Simulation summary

[rev-vdW-DF2//r²SCAN+rVV10] bare TiN(100), reaction [C6H5N]H* + Ru(EtCp)(dmpd) → [C6H5N]Ru(EtCp)* + Hdmpd (Ru(EtCp)(dmpd) = (2,4-dimethylpentadienyl)(ethylcyclopentadienyl)ruthenium) at a full inhibitor layer of aniline (bound by aniline → C6H6N* + ½ H2; 4.5 per nm²), less one molecule per cell,, 1.78 nm² cell (remark: not checked against measurements; from a constrained structure, not a true saddle): E_TS relative to the separated reactants = 4.27 eV
[r2SCAN] amorphous In-Ga-Zn oxide (In:Ga:Zn = 1:2:1), Zn atom (bonded to 4 O; 3.67 Å from the defect) at an O vacancy (charge 0; the missing O was bonded to 2 Ga and 1 Zn; nearest metals Ga at 1.5 Å, Ga at 1.6 Å, Zn at 2.1 Å, Zn at 3.4 Å and Ga at 3.5 Å) (remark: not checked against measurements; a learned potential made the glass; with the core hole its sign may differ): Zn 1s binding energy shift in the initial-state approximation, relative to the Zn mean in the pristine film = 0.42 eV, defect-induced initial-state shift in the Zn 1s binding energy of the same atom = -0.03 eV
[DD-PBE0 on HSE06 geometries] anatase TiO2 (I41/amd), Sn on Ti's site, charge +1, spin 1/2, about C2v symmetry, nucleus: Sn with 6 O at 2.00 to 2.19 Å, part of the defect, 2.19 Å from the atom with the most spin (remark: the isotropic part lacks core polarization): isotropic ¹¹⁹Sn hyperfine coupling constant A_iso = 129 MHz, anisotropic ¹¹⁹Sn hyperfine coupling constant b (A∥ = a + 2b) = 4.69 MHz
[optB88-vdW//rev-vdW-DF2] the reaction MoCl5* → MoCl4* + Cl* on Si-terminated tetragonal MoSi2(112) precovered with 7.3 H per nm², 1.24 nm² cell (remark: the same calculation in rev-vdW-DF2 missed its lab check on clean surfaces' barriers; the surface itself rearranges; the layer rearranges into a higher form than its reference, and a lower one may exist): transition-state energy relative to the gas-phase reactant = -1.85 eV
[r²SCAN + T-matrix and Boltzmann transport] cubic GaSb, In_Ga, neutral, defect concentration 1 × 10²⁰ cm⁻³ (remark: this method missed its lab check): suppression of the phonon thermal conductivity at 300 K = 27 %, increase in thermal resistivity at 300 K = 10 m K/kW
[HISS] monoclinic HfO2, Sn_Hf, spin state with total moment 1 μB for defect charge -1 and 0 μB for defect charge -2 (remark: one charge is never the lowest (negative U); such barriers missed their lab check, and real ones can be far lower): ΔE_b for electron capture, q = -1 (classical, from potential energy curves along the configuration coordinate) = 0.02 eV, E_b (Marcus), electron capture, q = -1 = 0.01 eV
[r²SCAN+rVV10] a-Ta2O5 with a surface OH coverage of 4.7 per nm², reaction [C2H3O2]H* + Hf(NMe2)4 → [C2H3O2]Hf(NMe2)3* + HNMe2 (Hf(NMe2)4 = tetrakis(dimethylamido)hafnium) at a full inhibitor layer of acetic acid (bound by AcOH + OH* → C2H3O2* + H2O; 3.9 per nm²), less one molecule per cell,, 1.27 nm² of surface per supercell (remark: one patch of a glass that a learned potential made; the slab has a lower form): d(H–N) of the reacting pair at the TS = 2.39 angstrom, d(Hf–O) of the reacting pair at the TS = 3.79 angstrom, d(O–H) of the reacting pair at the TS = 1.00 angstrom, d(Hf–N) of the reacting pair at the TS = 2.09 angstrom
[r²SCAN+rVV10] amorphous SiO2 with 4.1 OH per nm², band of the rock of CH2 bonded to C and N (mixed with the rock of CH3 bonded to C; 2 modes per cell) at the reacting site after the step O-H* + O-Hf(NEtMe)3* → (O)2Hf(NEtMe)2* + HNEtMe (earlier: Hf(NEtMe)4 binds at O-H and loses NEtMe as HNEtMe), 1.5 nm² cell (remark: such values missed their lab check in r2SCAN+rVV10; one small patch, and a learned potential made the glass; the product may have lower forms): lowest harmonic frequency in the band = 798 1/cm, upper end of the band's harmonic frequency range = 804 1/cm